r2SCAN ΔSCF on r2SCAN+rVV10 geometries gives a surface Mo atom (bonded to H, O and 10 Mo; 1.1 Å below the adsorbate-free surface's top heavy atom) beside the adsorbed product of the step H2O → OH* + H* (H2O dissociates at a bond to H) on Mo(110) slab with a p(2×1) array of O adatoms in threefold-coordinated hollows (½ monolayer) (surface concentration Γ = 0.89 nm⁻²) (remark: the product may have lower forms) a Mo 3d5/2 core-level binding energy relative to E_F (calibrated against one experimental peak) of 228.12 eV, a binding energy offset of the molybdenum 3d5/2 photoemission peak from the substrate's own peak of 0.23 eV, an initial-state contribution to the substrate-referenced molybdenum 3d5/2 binding-energy shift of 0.29 eV and a core-hole screening contribution to the Mo 3d5/2 BE shift relative to the substrate signal of -0.06 eV.

RPBE ΔSCF on r2SCAN+rVV10 geometries predicts that a Mo atom (in MoO2; bonded to 2 O, and to N of the surface) of the adsorbed product of the step MoO2Cl* → MoO2* + Cl* (earlier: MoO2Cl2 dissociates at its bond to Cl) on bare TiN (100) substrate (surface concentration Γ = 0.86 nm⁻²) (remark: its lab check passed, but had no case like this; its calibration, in a metal, may not carry over; the product may have lower forms; less sure for a transition metal in a compound) has a Mo 3d5/2 core-level binding energy relative to E_F (calibrated against one experimental peak) of 228.53 eV.